First-principles data

When the Σ31 (7-32)[11-2] symmetric tilt grain boundary in diamond-cubic Si is calculated with HSE06 (remark: from thin grains and few k-points, so it can be tenths of an eV off; may depend on the cell's size), the calculated band gap Eg is 1.49 eV, the highest occupied level relative to the bulk valence band maximum is -0.14 eV and the lowest unoccupied level with respect to the bulk conduction band bottom is 0.22 eV.

We ran r²SCAN on cleavage on the (01-12) plane of Al2O3 in R-3c (corundum phase, O termination on both faces, interlayer spacing 1.35 Å at the cleavage plane) (remark: on a k-mesh that may miss the band edges) and found that its calculated Eg with the two halves rigidly pulled apart by 0.15 Å is 7.04 eV, its calculated Eg with the two halves rigidly pulled apart by 0.3 Å is 6.71 eV, its calculated Eg with the two halves rigidly pulled apart by 0.41 Å is 6.37 eV, its calculated Eg with the two halves rigidly pulled apart by 0.45 Å is 6.24 eV, its calculated Eg with the two halves rigidly pulled apart by 0.6 Å is 5.75 eV and its calculated Eg with the two halves rigidly pulled apart by 0.8 Å is 5.15 eV.

We ran HSE06 on r2SCAN geometries on an ordered alloy with B on 1 of 2 Al sites in AlN in P63mc (wurtzite structure, neutral AlBN2 cell of symmetry P3m1, B fills whole (0001) planes, in tension along [0001], other stresses relaxed) (remark: on a coarse k-mesh that may miss the band edges) and found that its energy gap Eg at the strain where the r2SCAN stress is largest (top of the filled states to bottom of the empty states, vanishing if the solute adds free electrons or holes) is 3.58 eV.

When an ordered alloy with B on 1 of 16 Ge sites in Ge in Fd-3m (neutral Ge15B supercell, space group F-43m, uniaxial tension along [111], all other stress components relaxed) is calculated with r²SCAN (remark: on a k-mesh that may miss the band edges), the calculated energy gap Eg at 12.5% elongation (top of the filled states to bottom of the empty states, vanishing if the solute adds free electrons or holes) is 0.00 eV, the calculated energy gap Eg at 14.4% elongation (top of the filled states to bottom of the empty states, vanishing if the solute adds free electrons or holes) is 0.00 eV, the calculated energy gap Eg at 15% elongation (top of the filled states to bottom of the empty states, vanishing if the solute adds free electrons or holes) is 0.00 eV, the calculated energy gap Eg at 15.6% elongation (top of the filled states to bottom of the empty states, vanishing if the solute adds free electrons or holes) is 0.00 eV, the calculated energy gap Eg at 16.2% elongation (top of the filled states to bottom of the empty states, vanishing if the solute adds free electrons or holes) is 0.00 eV and the calculated energy gap Eg at 17.5% elongation (top of the filled states to bottom of the empty states, vanishing if the solute adds free electrons or holes) is 0.00 eV.